Computed values

1. Ta2Sn2S7Se (P3m1), +1.5% uniaxial strain along [11-20], other dimensions held: HSE06+D3(BJ) density of states within about 0.4 eV of the Fermi level 0.243 states/eV per atom, energy relative to the unstrained cell 2.231 meV/atom, uniaxial stress, positive in tension 2.281 GPa